DFT results

Q: What does r2SCAN give for a (100)-oriented surface of Ti₂PtNi₂ intermetallic (P4/mbm) (slab thickness = 10.1 Å)?
A: The E_surf is 2.45 J m-2.